Computed values

According to vdW-DF3-opt2, a (100)-oriented surface of RuIn<sub>3</sub> (#136) (d<sub>slab</sub> = 14.0 Å) has a work function of 4.25 eV.
At the BEEF-vdW level, scandium substituting for aluminum (site 1 of 7) in GaAl<sub>7</sub>N<sub>7</sub>As (#6) (on 1 of 14 sublattice sites) shows a substitution energy of -0.65 eV.